Formula	Symmetry	Functional	Remark	Top optical phonon [cm-1]
La2CrO2Se2	P-1	r2SCAN meta-GGA	without LO-TO splitting	501
tetragonal Fe3Se4V	P-4, tetragonal	r2SCAN meta-GGA	without LO-TO splitting	321
L-SbOF	Pnma	r2SCAN+rVV10	without LO-TO splitting	619
tetragonal F5K3NpO2	I41/amd, tetragonal	r2SCAN meta-GGA	has imaginary modes; without LO-TO splitting	872
orthorhombic CsHgSe3Y	Cmcm, orthorhombic	r2SCAN+rVV10	without LO-TO splitting	207
ZrSnTe	P4/nmm	r2SCAN meta-GGA	without LO-TO splitting	212
SrPdSn3	I4mm	r2SCAN meta-GGA	without LO-TO splitting	184
triclinic F4MgSn	P-1, triclinic	r2SCAN meta-GGA	without LO-TO splitting	496
orthorhombic F7KSc2	Cmmm, orthorhombic	r2SCAN meta-GGA	without LO-TO splitting	545
K2PrBr5	Pnma	r2SCAN+rVV10	without LO-TO splitting	180
orthorhombic Mg14MnNiO16	Pmmm, orthorhombic	r2SCAN+U	without LO-TO splitting	630
Ca5Te4S	Immm	r2SCAN+rVV10	without LO-TO splitting	246
triclinic CuCdCl4·4H2O	P-1, triclinic	r2SCAN+rVV10	without LO-TO splitting	3658
monoclinic C6H6NO6PZn	P21/m, monoclinic	r2SCAN+rVV10	has imaginary modes; without LO-TO splitting	3571
SrP8N14	Cmcm	r2SCAN meta-GGA	without LO-TO splitting	1580
orthorhombic Hf2NTi	Immm, orthorhombic	r2SCAN meta-GGA	without LO-TO splitting	631
monoclinic NbO4Zr	C2/m, monoclinic	r2SCAN meta-GGA	has imaginary modes; without LO-TO splitting	816
cubic Br6Cs2Np	Fm-3m, cubic	r2SCAN+rVV10	without LO-TO splitting	195
rhombohedral COSc2	R-3m, rhombohedral	r2SCAN meta-GGA	without LO-TO splitting	658
orthorhombic Sn5Y2	Pmmn, orthorhombic	r2SCAN meta-GGA	without LO-TO splitting	180
Mn2Se4Si olivine	-	r2SCAN meta-GGA	without LO-TO splitting	443
monoclinic thallium zinc phosphate	P21, monoclinic	r2SCAN meta-GGA	without LO-TO splitting	1094
SrMnSbF	P4/nmm	PBEsol+U	without LO-TO splitting	251
monoclinic Al2As4Sr3	C2/c, monoclinic	r2SCAN+rVV10	without LO-TO splitting	350